Calculated properties

When the (110) face of Ag2ZnI4 (silver tetraiodozincate) in Pmn2_1 (Zn termination above I) is calculated with r²SCAN+rVV10, the outward relaxation of surface Zn atoms relative to the slab center is -0.69 Å.
When CrIrBr6 in C2 is calculated with r²SCAN+U+rVV10, the computed minimum direct energy gap is 1.42 eV and the computed Eg^SOC is 1.24 eV.
When Ca3Pt in Cmcm is calculated with r²SCAN+rVV10, the DOS(EF) (with SOC) is 0.44 per eV per atom and the cohesive energy with SOC is 3.64 eV per atom.
When F on O's site next to P on Si's site in ZrSiO4 in I41/amd is calculated with r2SCAN (remark: some electrons of F_O–P_Si(-4) may be the host's own), the metastable ε(−3/−4) − Ev is 4.75 eV.
We ran r2SCAN on the (0001) face of hcp scandium (Sc termination above Sc) and found that its half the trace of the surface stress tensor (tensile positive) is 0.7 N/m.
We ran r2SCAN on the (100) face of Sr(SCN)2 (strontium thiocyanate) in C2/c (S termination above C, from the bulk band edges) and found that its ionization potential is 6.87 eV.
We ran r²SCAN with HSE06 band edges on Cr_Ge in hexagonal germanium dioxide and found that its ε(+2/+1) − Ev is 1.38 eV, its Ec − ε(+2/+1) is 4.09 eV, its ε(+1/0) − Ev is 2.57 eV, its Ec − ε(+1/0) is 2.90 eV, its ε(0/−1) − Ev is 4.94 eV and its Ec − ε(0/−1) is 0.53 eV.
When the (001) face of Sr2ZnAsN in P2_1/m (Sr termination above As) is calculated with r2SCAN, the surface energy per unit area is 0.67 J/m^2.
We ran r²SCAN with HSE06 band edges on Li_Sr in ordered Ba0.5Sr0.5CuSeF in P4mm (in the growth environment that most promotes this defect) and found that its formation energy for EF in the middle of the band gap is -0.06 eV.
When Cu interstitial migration in cuprite cuprous oxide (ion charge: 1, path: the easiest) is calculated with r²SCAN on a learned potential's paths, the activation barrier for hopping is 0.42 eV.
When P_Si in 4H-silicon carbide is calculated with HSE06 (remark: shallow levels aren't counted), the charge state stable across the entire band gap is 1 e.
We ran DD-RSH-CAM on Al_Ti in ordered Zr0.75Ti0.25O2 in I-42m and found that its ε(+1/−1) − Ev is 1.67 eV and its Ec − ε(+1/−1) is 4.46 eV.
We ran r²SCAN+rVV10 on the random-alloy phase of HgCdTe (11.4% Hg) in F-43m and found that its V/N is 34.6 Å3/atom.
When the (100) face of KGdPdO3 in C2/m (O termination above GdO, from the bulk band edges) is calculated with HSE06, the conduction band minimum below the vacuum level is 1.90 eV.
When Te vacancy in RuTe2 in Pa-3 is calculated with r²SCAN with HSE06 band edges, the ε(+2/+1) − Ev is 0.54 eV, the Ec − ε(+2/+1) is 0.20 eV, the ε(+1/0) − Ev is 0.69 eV and the Ec − ε(+1/0) is 0.05 eV.
We ran r2SCAN on the (001) surface of Ir2S3 in Pbcn (ending in half a plane of S over S and Ir) and found that its half the trace of the surface stress tensor (tensile positive) is 2.4 N/m.
When YIr3B2 in P6/mmm is calculated with r2SCAN, the enthalpy of formation is -0.76 eV per atom.
When MgV8O20 in Pm is calculated with r²SCAN+U+rVV10, the net magnetisation M of the isolated layer is 2 μB per formula unit, the geometric thickness of one layer (without vdW radii) is 10.17 Å, the repeat distance per layer in the bulk is 10.16 Å and the shortest interlayer contact is 2.53 Å.
We ran r²SCAN+rVV10 on the (10-10) face of wurtzite cadmium sulfide in P6_3mc (CdS termination above CdS, from the bulk band edges) and found that its conduction band minimum below the vacuum level is 4.74 eV. Experiment gives CdS (P63mc) an electron affinity of 4.5 eV (approximate value).
When S_O in PtP2O6 in Pmna (on the 8i (0.11, 0.26, 0.83) site) is calculated with r²SCAN with HSE06 band edges, the ZPL position for electron capture by a center of charge +1 is 3.88 eV, the Franck–Condon shift for electron capture at charge +1 is 0.53 eV, the ⟨ħω⟩ (e⁻ capture, initial q = +1) is 99 meV, the lower bound on the electron–phonon coupling strength (Huang–Rhys S) for electron capture at defect charge +1 is 5.4, the classical electron capture barrier ΔEb (initial charge +1) is 5.28 eV and the PL peak position for radiative electron capture by the +1 charge state is 3.35 eV.
We ran r2SCAN on the (001) surface of EuNi5As3 in Cmcm (ending in Ni over Ni and As and, on the other side, ending in EuAs over Ni) and found that its surface energy γ̄ (mean of top and bottom surfaces) is 1.43 J/m^2 and its average tensile surface stress (τ11 + τ22)/2 is 0.3 N/m.
We ran HSE06 on a Zr_Y-Zr_Y pair in cubic yttrium oxide and found that its net magnetic moment of the defect with charge +2 is 0 μ_B, its net magnetic moment of the defect with charge 0 is 0 μ_B, its net magnetic moment of the defect with charge -1 is 1 μ_B and its net magnetic moment of the defect with charge -2 is 0 μ_B.
We ran r²SCAN+rVV10 with HSE06 band edges on Va_Zn in Ba2ZnSb2 in Ibam (in the growth environment that most promotes this defect) and found that its formation energy for EF in the middle of the band gap is 0.30 eV.
We ran r²SCAN+U on the Cu_Fe + Fe_Cu antisite pair in CuFeO(PO4) in Pnma (charge: 0) and found that its energy cost of swapping two nearby atoms is 0.90 eV.